First-principles data

CsCrP₂O₇ (space group P2₁/c)
functional: r2SCAN+U
hole effective mass along the b axis: 4.8 m_0
hole effective mass along [100]: 8.4 m_0
hole effective mass perpendicular to the ab plane: 14 m_0

La₃CoRh intermetallic (space group P2₁/m)
functional: r2SCAN
average volume per atom: 28.4 Å3/atom

Ca₂Sn₂Bi₃ intermetallic (space group C2/m)
functional: r2SCAN+rVV10
average volume per atom: 32.3 Å3/atom

Cs₂MgHf₂Te₆ (cesium magnesium hafnium telluride) (space group C2/m)
functional: r2SCAN+rVV10
electric field gradient (EFG) Vzz at cesium nuclei: -10.2 ×10²¹ V/m²
EFG asymmetry parameter η at the Cs site: 0.07
Cs quadrupolar coupling magnitude: 0.842 MHz
Cs NQR frequency ν_NQR (highest line): 0.180 MHz
electric field gradient (EFG) Vzz at magnesium nuclei: -0.33 ×10²¹ V/m²
EFG asymmetry parameter η at the Mg site: 0.60

TlCu₃S₂ (thallium copper sulfide) (space group C2/m)
functional: r2SCAN
electric field gradient (EFG) Vzz at thallium nuclei: -2.10 ×10²¹ V/m²
EFG asymmetry parameter η at the Tl site: 0.60

HfSnF₆ (hafnium tin fluoride) (space group Fm3̄m)
functional: HSE06
computed direct band gap: 5.76 eV
computed band-gap energy (incl. SOC): 5.67 eV
computed lowest direct bandgap including spin-orbit interaction: 5.67 eV

CaCr₃(BO₃)₄ (space group R32)
functional: r2SCAN+U
bulk modulus K: 182 GPa

KCe(CO₃)₂ (space group C2/c)
functional: r2SCAN+U
n(K 3p) per atom summed over filled states: 6.0
normalized first moment of the occupied K 3p projected density of states about the VBM: -13.55 eV
n(Ce 5d) per atom summed over filled states: 1.1
normalized first moment of the occupied Ce 5d projected density of states about the VBM: -6.02 eV
n(Ce 4f) per atom summed over filled states: 1.2
normalized first moment of the occupied Ce 4f projected density of states about the VBM: -0.26 eV

BaCo₂Al₅ intermetallic (space group Immm)
functional: r2SCAN
average volume per atom: 18.7 Å3/atom

KSbO₂ (space group C2/c)
functional: r2SCAN
electric field gradient (EFG) Vzz at potassium nuclei: -2.98 ×10²¹ V/m²
EFG asymmetry parameter η at the K site: 0.18
K quadrupolar coupling magnitude: 4.34 MHz
K NQR frequency ν_NQR (highest line): 2.18 MHz
electric field gradient (EFG) Vzz at antimony nuclei: -38.6 ×10²¹ V/m²
EFG asymmetry parameter η at the Sb site: 0.58

BaTl4 (space group C2/m)
functional: r2SCAN
elastic constant C44: 14.9 GPa
elastic constant C55: 11.5 GPa
elastic constant C66: 9.9 GPa
elastic constant C15: 1.2 GPa
elastic constant C25: 1.6 GPa
elastic constant C35: -3.9 GPa

Fr2WF7 (space group C2/c)
functional: HSE06
computed electronic band gap: 2.17 eV